Simulation summary

m-HfO$_2$, (Nb$_{\mathrm{Hf}}$ + N$_{\mathrm{i}}$) complex by HSE06 (remark: Nb_Hf–N_i(-2) can rearrange into a lower defect; Nb_Hf–N_i can rearrange into a lower defect) → (0/-2) defect level above the top of the valence band 3.42 eV, (0/-2) defect level below the bottom of the conduction band 2.27 eV
CaZnF$_4$ (I4$_1$/a, no. 88), H$_{\mathrm{i}}$ center by DD-RSH-CAM → (+1/-1) defect level above the top of the valence band 8.62 eV, (+1/-1) defect level below the bottom of the conduction band 3.25 eV